Simulation summary

Crystal	Space group	Theory	Enthalpy of mixing ΔH_mix from the R3m end members CdGaAsS and CdAlAsS [meV/atom]
Al1 As2 Cd2 Ga1 S2	Pm	DFT (PBEsol)	0.954